Au2ClF3 in #2 was studied in r2SCAN+D3(BJ) (remark: doubtful: it includes the strain energy of another functional's geometry), where its energy relative to the C2 order with 50% unlike pairs equals -33.89 meV/atom.

Within r²SCAN, Ag2B2SSe3 in P1 (P1 order with 42% unlike pairs) is found to have an energy relative to the C2 order with 50% unlike pairs of 2.019 meV/atom.